Compound; Space group; Theory; Hole effective mass at 14° from the a axis [m_0]; Hole effective mass at 14° from the normal to the ab plane [m_0]
C₁₀H₁₆Cl₃N₅Os; #15; r2SCAN+rVV10; 14; 29